Simulation summary

acac* + O* → CH₃C(O)CHC(CH₂)O* + OH* on the Ru(10-15) surface, acac: acetylacetonate; rev-vdW-DF2 (remark: this method missed its lab check); activation barrier with respect to the separately adsorbed reactants 1.38 eV
surface step IrCl* + H* → Ir* + HCl* on the Ir(111) surface; r2SCAN+rVV10//rev-vdW-DF2 (remark: the same calculation in rev-vdW-DF2 missed its lab check; only an estimate, as no saddle converged); activation barrier with respect to the separately adsorbed reactants 2.28 eV
conversion of adsorbed MoBr₂ and adsorbed hydrogen into adsorbed MoBr and adsorbed HBr on Mo(110); optB88-vdW//rev-vdW-DF2 (remark: the same calculation in rev-vdW-DF2 missed its lab check; probably too high; only an estimate, as no saddle converged; the top lies below the separated reactants or products); activation barrier with respect to the separately adsorbed reactants 2.31 eV
conversion of adsorbed CHCHCHO and adsorbed oxygen into adsorbed CCHCHO and adsorbed OH on Cu(111); optB88-vdW//rev-vdW-DF2 (remark: the same calculation in rev-vdW-DF2 missed its lab check); activation barrier with respect to the separately adsorbed reactants 1.00 eV
reaction WH2Cp2* + O* → WH2(cyclo[CCHCHCHCH])(Cp)* + OH* on W(110); optB88-vdW//rev-vdW-DF2 (remark: the same calculation in rev-vdW-DF2 missed its lab check; the barrier may be far too high, as the path may not begin at the reactant's lowest pose); activation barrier with respect to the separately adsorbed reactants 2.01 eV
Co(0001) surface reaction Cp + O → cyclo[CCHCHCHCH] + OH (all species adsorbed); rev-vdW-DF2 (remark: this method missed its lab check); activation barrier with respect to the separately adsorbed reactants 1.40 eV
reaction Rh(acac)(cod)* + H* → Rh(cod)* + Hacac* on Rh(111) precovered with 10.2 H per nm², 1.57 nm² cell, Hacac: acetylacetone (enol), acac: acetylacetonate, cod: 1,5-cyclooctadiene; r2SCAN+rVV10//rev-vdW-DF2 (remark: the same calculation in rev-vdW-DF2 missed its lab check on clean surfaces' barriers; the barrier may be too low, as DFT didn't follow the whole path; DFT didn't follow the whole path; the slab's lower magnetic state isn't used); activation barrier with respect to the separately adsorbed reactants 1.48 eV
reaction Al(CH3)3Cl* + TiCpCl2* → Ti(CH3)CpCl2* + Al(CH3)2Cl* on Al-terminated Al3Ti(110); r2SCAN+rVV10//rev-vdW-DF2 (remark: the same calculation in rev-vdW-DF2 missed its lab check; may include the slab's own magnetism; only an estimate, as no saddle converged); activation barrier with respect to the separately adsorbed reactants 1.69 eV
the reaction W(N(CH3)2)2* + H* → W(N(CH3)2)* + HN(CH3)2* on Si-terminated tetragonal WSi2(112); RPBE//rev-vdW-DF2 (remark: only an estimate, as no saddle converged); activation barrier with respect to the separately adsorbed reactants 1.27 eV
the reaction Al(C2H5)3Cl* + Rh(CO)2* → Al(C2H5)2Cl* + Rh(C2H5)(CO)2* on Al/Rh-terminated RhAl(110); rev-vdW-DF2 (remark: this method missed its lab check; only an estimate, as no saddle converged); activation barrier with respect to the separately adsorbed reactants 0.55 eV
Al(C₂H₅)₃Cl* + Cu* -> Al(C₂H₅)₂Cl* + Cu(C₂H₅)* step on the Al-terminated θ-CuAl₂(001) slab; RPBE//rev-vdW-DF2 (remark: the surface itself rearranges; the path may rise further; only an estimate, as no saddle converged); activation barrier with respect to the separately adsorbed reactants 0.41 eV
the reaction Mo(OH)* + H* → Mo* + H2O* on Mo/Si-terminated tetragonal MoSi2(110); r2SCAN+rVV10//rev-vdW-DF2 (remark: the same calculation in rev-vdW-DF2 missed its lab check; the saddle is only one stage's, and another may be higher; DFT didn't follow the whole path); activation barrier with respect to the separately adsorbed reactants 1.55 eV